First-principles data

| crystal | space group | case | theory | remark | density of states within about 0.4 eV of the Fermi level [states/eV per atom] |
|---|---|---|---|---|---|
| Zr8Nb4CN11 | P-3m1 | - | DFT (r2SCAN) | - | 0.342 |
| Zr | Cmcm | Ca substituting for Zr, under -1.5% of biaxial strain in the (10-10) plane, 6.25% Ca | DFT (PBE) | - | 1.108 |
| ZrSSe | P6̄m2 | v_Se⁰ center, 24-site supercell | GFN1-xTB (tight binding) | doubtful: it relaxed to a cell whose proportions differ from the given one's by over 8% | 0.652 |
| PdSn | Pnma | (010) surface, 7.8 Å film | DFT (PBEsol) | - | 0.468 |
| IrO₂ | P4₂/mnm | - | DFT (LDA) | - | 0.467 |
| Al₂GaInSe₆ | R3 | - | LAK | doubtful: the average over energy may be far from the value at the Fermi level itself, and can even change the other way | 0.004 |
| CuZnAl4 | I422 | Li substituting for Cu, 1 in 4 | DFT (PBEsol) | - | 0.279 |
| Mo₂WNb₂ | Fmm2 | - | DFT (PBE) | - | 0.645 |
| breithauptite (NiSb) | P6₃/mmc | (112̄0) facet, film 3.9 angstroms in thickness | DFT (PBE) | - | 0.568 |
| SrLaSi4 | P2/c | - | rSCAN | - | 0.346 |
| VNbN₂ | Pmm2 | - | DFT (r2SCAN) | - | 0.147 |
| SnPtSSe3 | P3m1 | Sb substituting for Se (site 1 of 3), 1 in 12 | DFT (LDA) | - | 0.289 |